crystal	case	theory	average bond distance between Ta and the carboxyl O of the ligand [angstrom]	mean coordination bond length ⟨Ta–N(ring)⟩ [angstrom]	d_avg(Ta=O) [angstrom]	average tantalum–hydroxide bond distance [angstrom]	number of hydrogen bonds donated to outer-sphere water molecules	count of accepted hydrogen bonds from outer-sphere water
[TaO(C6H4NO2)(OH)3]− in water	octahedral, singlet, ligand bound by 1 carboxyl O and 1 ring N; ligand, in any protonation state: picolinate	B3LYP-D4/C-PCM with 12 explicit outer waters	2.107	2.431	1.807	1.994	3	6